First-principles data

- anatase-type TiO2 containing 1 oxygen vacancy and 2 Ti-site Y for every 12 formula units, stress-free P1 structure, lowest-energy arrangement identified, parent anatase axes, a ≤ b: LDA (remark: the same calculation in r2SCAN+rVV10 missed its lab check; the cell is polar, so this may be a frozen ferroelectric's response) soft-mode share of the ionic permittivity along c 0.14